Calculated properties

crystal & symmetry & measured & method & result \\
\hline
Ni2GaAl2 & P-3m1, #164 & - & PBEsol & mass density 5.93 g/cm^3; decomposition energy ΔEd (compound minus competing phases) 8 meV/atom; Fermi-level density of states 0.27 per eV per atom \\
La7Pd3 & P63mc, #186 & - & r2SCAN & mass density 6.95 g/cm^3; decomposition energy ΔEd (compound minus competing phases) -16 meV/atom; atomization energy per atom 4.52 eV atom⁻¹; Fermi-level density of states 1.05 per eV per atom \\
Sc4CoNi2 & R-3m, #166 & - & revTPSS & mass density 4.97 g/cm^3; Fermi-level density of states 0.50 per eV per atom \\
Cu2O(SO4) & C2/m & density 4.17 g/cm³ (dolerophanite) & r2SCAN & mass density 4.17 g/cm^3; decomposition energy ΔEd (compound minus competing phases) 17 meV/atom; atomization energy per atom 4.21 eV atom⁻¹ \\
CuAlTeSe & Cc & - & r2SCAN & mass density 5.06 g/cm^3; decomposition energy ΔEd (compound minus competing phases) 16 meV/atom; atomization energy per atom 3.64 eV atom⁻¹ \\
TiTaN2 & P4/mmm & - & r2SCAN & mass density 10.56 g/cm^3; decomposition energy ΔEd (compound minus competing phases) 154 meV/atom; atomization energy per atom 7.05 eV atom⁻¹; Fermi-level density of states 0.42 per eV per atom \\
ordered AgGaTe1.5Se0.5 & C2, #5 & - & r2SCAN+rVV10 & mass density 5.92 g/cm^3; decomposition energy ΔEd (compound minus competing phases) 9 meV/atom; atomization energy per atom 3.17 eV atom⁻¹ \\
CaIr2O6 & P-31m, #162 & - & r2SCAN & mass density 7.46 g/cm^3; decomposition energy ΔEd (compound minus competing phases) 15 meV/atom; atomization energy per atom 5.11 eV atom⁻¹ \\